First-principles data

1. fluorite-type cobalt disilicide (space group Fm-3m, #225), biaxially strained by +2% in the (001) plane: WC electronic density of states near the Fermi level (within about 0.2 eV) 0.354 states/eV per atom, average band velocity magnitude at E<sub>F</sub> 7.247 10⁵ m/s
2. ScNi2In (space group Fm-3m): TM electronic density of states near the Fermi level (within about 0.2 eV) 0.614 states/eV per atom, average band velocity magnitude at E<sub>F</sub> 4.884 10⁵ m/s
3. β-tin, ε_[110] = -3%, uniaxial: r²SCAN-L electronic density of states near the Fermi level (within about 0.2 eV) 0.467 states/eV per atom, average band velocity magnitude at E<sub>F</sub> 12.38 10⁵ m/s
4. CaAuLi (space group Imm2, #44): PBEsol electronic density of states near the Fermi level (within about 0.2 eV) 0.478 states/eV per atom, modulus of rigidity (Hill average) 15.23 GPa, modulus of elasticity (Hill average) 40.90 GPa, Poisson's ratio (Voigt–Reuss–Hill average) 0.342, speed of sound (longitudinal, polycrystalline) 3.166 km s⁻¹, S-wave velocity of the polycrystalline material 1.550 km s⁻¹
5. CaPd<sub>2</sub>SiAs (space group I4mm, #107): r²SCAN+rVV10 electronic density of states near the Fermi level (within about 0.2 eV) 0.457 states/eV per atom
6. Ir<sub>5</sub>Pt<sub>3</sub> (space group P4/mmm, #123), at a pressure of 2.5 GPa: HSE06 electronic density of states near the Fermi level (within about 0.2 eV) 0.957 states/eV per atom
7. Lu<sub>2</sub>CuAl<sub>3</sub> (space group Cm, #8): HSE12s electronic density of states near the Fermi level (within about 0.2 eV) 0.508 states/eV per atom
8. Fe<sub>2</sub>Pd<sub>4</sub>CuPt (space group Cmmm, #65), at a pressure of 8 GPa: r2SCAN electronic density of states near the Fermi level (within about 0.2 eV) 0.494 states/eV per atom, spin polarization near the Fermi level -37.09 %, maximum site-projected spin moment 3.500 Bohr magnetons
9. HfZrCdAg (space group P4mm, #99): HISS electronic density of states near the Fermi level (within about 0.2 eV) 0.259 states/eV per atom, average band velocity magnitude at E<sub>F</sub> 6.430 10⁵ m/s
10. AgCuIn<sub>2</sub> (space group Amm2, #38): rev-vdW-DF2 electronic density of states near the Fermi level (within about 0.2 eV) 0.297 states/eV per atom
11. Ta<sub>5</sub>Mo<sub>3</sub> (space group P4/mmm, #123): PBEsol electronic density of states near the Fermi level (within about 0.2 eV) 0.871 states/eV per atom, modulus of rigidity (Hill average) 65.58 GPa, modulus of elasticity (Hill average) 180.0 GPa, stiffness matrix element C11 376.4 GPa, stiffness matrix element C12 166.1 GPa, stiffness matrix element C13 166.7 GPa
12. MgYAuAg (space group F-43m, #216): mBEEF electronic density of states near the Fermi level (within about 0.2 eV) 0.559 states/eV per atom, average band velocity magnitude at E<sub>F</sub> 6.592 10⁵ m/s